Simulation summary

* orthorhombic S3Sb4Se3 [Pmc21], scheme: MBD-FI, parts: chains: HSE06+TS (on r2SCAN+rVV10's structures) inter-chain binding energy per unit length in HSE06 with the TS-vdW correction 412 meV/Å